Simulation summary

At the MS0 level, a neutral calcium interstitial in Ca3 Mg4 [P63/m, No. 176] (28-atom supercell) shows a DOS near E_F (about ±0.4 eV) of 0.690 states/eV per atom. According to DFT-HSE06, AgCuIn4 [Cccm] has a DOS near E_F (about ±0.4 eV) of 0.316 states/eV per atom. According to rev-vdW-DF2, orthorhombic platinum silicide has a DOS near E_F (about ±0.4 eV) of 0.244 states/eV per atom. At the DFT-r2SCAN level, a cobalt-for-nickel substitution (site 1 of 4) in Ir1 Ni7 Pt4 [P-3m1, No. 164] (Co doping level: 14.3%) shows a DOS near E_F (about ±0.4 eV) of 1.014 states/eV per atom, a degree of spin polarisation around E_F of -53.63 %, a total spin moment m_s of the cell of 7.844 μB and a largest on-site spin moment of 2.045 μB. At the HSEsol level, a neutral boron interstitial in Ge1 Hf1 Ti1 [I4/mmm, No. 139] (30-atom supercell) shows a DOS near E_F (about ±0.4 eV) of 0.524 states/eV per atom. According to DFT-r2SCAN, a copper-for-ruthenium substitution (site 3 of 4) in Co7 Ni1 Ru4 [P3m1, No. 156] (Cu doping level: 6.25%) has a DOS near E_F (about ±0.4 eV) of 0.965 states/eV per atom, a degree of spin polarisation around E_F of -25.05 %, a total spin moment m_s of the cell of 53.96 μB and a largest on-site spin moment of 1.977 μB. At the DFT-HSE06 level, a neutral silver vacancy defect (5-fold site) in Ag3 Ga4 In1 Sr2 [P-4m2, No. 115] (30-atom supercell) shows a DOS near E_F (about ±0.4 eV) of 0.413 states/eV per atom. At the DFT (LDA) level, a calcium-for-magnesium substitution (13-fold site) in anticotunnite magnesium silicide (1/32 substitution) shows a DOS near E_F (about ±0.4 eV) of 0.214 states/eV per atom. At the DFT (LDA) level, Ta [Im-3m] shows a DOS near E_F (about ±0.4 eV) of 1.334 states/eV per atom. According to DFT-PBEsol, L10 NiFe has a DOS near E_F (about ±0.4 eV) of 0.833 states/eV per atom, a degree of spin polarisation around E_F of -20.66 % and a largest on-site spin moment of 2.564 μB. Experiment gives Fe0.5Ni0.5 (alloy, Fm-3m) an ordered moment of 2.54 μB (single crystal, for Fe, 300 K, disordered, neutron scattering). At the MS-B86bl level, a rhenium-for-chromium substitution (12-fold site) in C6 Cr23 [Fm-3m, No. 225] (1/23 substitution) shows a DOS near E_F (about ±0.4 eV) of 0.787 states/eV per atom. At the DFT-r2SCAN level, FeCoAl2 [I41/amd] (remark: doubtful: the cells may be in different spin or electronic states, so their differences needn't come from the stated change) shows a DOS near E_F (about ±0.4 eV) of 0.580 states/eV per atom, a degree of spin polarisation around E_F of -60.51 % and a largest on-site spin moment of 1.146 μB.